Task: estimate the EAM (force field) result for PtAuAg₂ (R3̄m, no. 166) (uniaxial ε_[0001] = +2.4%, ε_⊥ = 0).
Answer: energy relative to the unstrained cell 4.902 meV/atom and uniaxial stress, positive in tension 3.912 GPa